{"formula": "MgO (magnesium oxide)", "case": "Re-on-Mg substitution (Re_Mg), net spin 2 μB at charge +3 and 3 μB at charge +2", "xc": "DD-r²SCAN", "remark": "such values missed their lab check", "Eem for electron capture at q = +3 (vertical, if radiative) [eV]": 5.49, "vertical optical transition energy for electron ionization at q = +2 [eV]": 8.04, "photon energy of vertical emission on hole capture at charge +2, if radiative [eV]": 0.58, "vertical photoionisation energy for hole release from charge state +3 [eV]": 3.14}
{"formula": "hexagonal La2O3", "case": "vanadium-on-La substitution, net spin 0 μB at charge +2 and 1 μB at charge +1", "xc": "r²SCAN", "remark": "such energies were too low in their lab check", "Eem for electron capture at q = +2 (vertical, if radiative) [eV]": 0.81, "vertical optical transition energy for electron ionization at q = +1 [eV]": 3.29}